Computed values

When the (100) surface plane of Au5Ag2Al (No. 55) (d_slab = 5.6 Å) is calculated with DFT-HSE06, the calculated VBM–CBM gap is 0.00 eV. We ran B1WC on InAlSe2 (Cc) and found that its calculated max. energy gap near EF is 1.292 eV and its calculated E_LUMO − E_HOMO is 1.292 eV. We ran PET-OMAD-S (machine-learned potential) on the (100) surface plane of NbW2 (No. 65) (d_slab = 6.4 Å) and found that its specific surface energy is 3.70 J m⁻². We ran MS1 on a neutral As vacancy (next to 4 Mg) in CsMg2Cd2As3 (No. 99) (32-atom host supercell, chemical potentials taken from the elemental phases) (remark: doubtful: it includes the strain energy of another functional's geometry) and found that its ΔEf is 3.21 eV.